Simulation summary

HSE06@PBE gives scheelite-type NaO4I (space group I41/a) (+1.5% biaxial strain in the (001) plane) a calculated band gap of 3.93 eV.